Ta₂CN (P6̄m2), P atom occupying a C lattice site (P_C), 1 of 8 replaced by PET-OMAD-S (machine-learned potential) → substitution energy E_sub 0.2 eV
Hf₃Zn₃N (Fd3̄m), Ga atom occupying a Zn lattice site (Ga_Zn) (12-fold site), 1 of 12 replaced by OFR2 (remark: doubtful: it includes the strain energy of another functional's geometry) → substitution energy E_sub -0.3 eV
monoclinic Ba₂BiSbO₆, Zn atom occupying a Bi lattice site (Zn_Bi), 1 of 4 replaced by PET-OMat-S (machine-learned potential) → substitution energy E_sub 0.4 eV
tetragonal SrTiO3 (I4/mcm), S substituting for O (6-fold site), 1 in 24 by SevenNet-0 (machine-learned potential) → substitution energy E_sub 3.9 eV
Na₄MoN₂O₂ (P1̄), F atom occupying an O lattice site (F_O) (4-fold site), 1 of 8 replaced by DFT (PBEsol) → substitution energy E_sub 0.5 eV
Y3CuGeS7 (P63), Se substituting for S (site 2 of 3), 1 in 28 by DFT-LDA (remark: doubtful: it includes the strain energy of another functional's geometry) → substitution energy E_sub 0.7 eV
Ti₃VC₃ (Cmcm), Ta atom occupying a Ti lattice site (Ta_Ti) (site 2 of 2), 1 of 12 replaced by vdW-DF-cx (remark: doubtful: it includes the strain energy of another functional's geometry) → substitution energy E_sub 0.1 eV
Ta₂W₂Mo (R3̄m), Hf atom occupying a W lattice site (Hf_W), 1 of 14 replaced by DFT (PBEsol) → substitution energy E_sub 0.6 eV
Bi₄As₂S₃ (P3̄m1), Te atom occupying a S lattice site (Te_S) (3-fold site), 1 of 12 replaced by HSE06+D3(BJ) → substitution energy E_sub 0.3 eV
zinc-blende BeSe (F4̄3m), Bi atom occupying a Be lattice site (Bi_Be), 1 of 27 replaced by DFT (r2SCAN) (remark: doubtful) → substitution energy E_sub 5.4 eV
BaPt₂In (P6₃/mmc), Sr atom occupying a Ba lattice site (Sr_Ba), 1 of 8 replaced by optPBE-vdW (remark: doubtful: it includes the strain energy of another functional's geometry) → substitution energy E_sub 0.1 eV
Ga3BAs4 (P1), Si substituting for B, 1 in 4 by PET-OMat-S (machine-learned potential) → substitution energy E_sub -0.6 eV
pseudobrookite MgTi₂O₅, Zn atom occupying a Ti lattice site (Zn_Ti), 1 of 12 replaced by r2SCAN+rVV10 → substitution energy E_sub 9.5 eV
InGa3Al2N6 (P3m1), Hg substituting for Ga (site 1 of 3), 1 in 12 by DFT (r2SCAN) → substitution energy E_sub 5.2 eV
Ca₄BiTe₂Br (I4/mmm), Sb atom occupying a Te lattice site (Sb_Te), 1 of 10 replaced by N12 (remark: doubtful: it includes the strain energy of another functional's geometry) → substitution energy E_sub 1.9 eV
Y2Sc2GaN5 (R-3m), Pb substituting for Sc, 1 in 6 by PET-OMat-S (machine-learned potential) → substitution energy E_sub 6.4 eV
chalcopyrite CuGaSe₂, Cd atom occupying a Cu lattice site (Cd_Cu), 1 of 10 replaced by DFT (r2SCAN) → substitution energy E_sub 0.8 eV
pyrite IrO₂, As atom occupying an O lattice site (As_O), 1 of 16 replaced by r2SCAN+D3(BJ)-ATM → substitution energy E_sub 3.6 eV
Sr₂AgGa (Amm2), K atom occupying a Sr lattice site (K_Sr) (next to 4 Ag and 3 Ga), 1 of 12 replaced by DFT (r2SCAN) → substitution energy E_sub 0.9 eV
SnGe₂Si₄ (P1), Sb atom occupying a Sn lattice site (Sb_Sn) (next to 1 Ge, 1 Si and 2 Sn), 1 of 4 replaced by DFT (PBEsol) → substitution energy E_sub 0.4 eV
HfGeSiN₄ (I2₁2₁2₁), Sb atom occupying a Si lattice site (Sb_Si), 1 of 4 replaced by DFT (PBEsol) → substitution energy E_sub 5.9 eV
MgCu2In (P63/mmc), Ag substituting for Cu, 1 in 12 by DFT (r2SCAN) → substitution energy E_sub 0.1 eV
Ti₂Co₃Sn₂ (R3m), Ni atom occupying a Co lattice site (Ni_Co) (site 3 of 3), 1 of 12 replaced by DFT (r2SCAN) (remark: doubtful: the cells may be in different spin or electronic states, so their differences needn't come from the stated change) → substitution energy E_sub -0.1 eV
TiS (P6̄m2), Mn atom occupying a Ti lattice site (Mn_Ti), 1 of 18 replaced by SOGGA (remark: doubtful: it includes the strain energy of another functional's geometry) → substitution energy E_sub 2.7 eV